First-principles data

* MgZnCd4O6 (space group Cm): LAK (remark: doubtful: it includes the strain energy of another functional's geometry) mixing energy relative to Mg$_{5}$ZnO$_{6}$ and ZnCd$_{5}$O$_{6}$ in the P31m structure -4.507 meV/atom
* monoclinic Mg$_{2}$ZnCd$_{3}$O$_{6}$ (magnesium zinc cadmium oxide) (space group Cm, no. 8): LAK (remark: doubtful: it includes the strain energy of another functional's geometry) mixing energy relative to Mg$_{5}$ZnO$_{6}$ and ZnCd$_{5}$O$_{6}$ in the P31m structure 5.581 meV/atom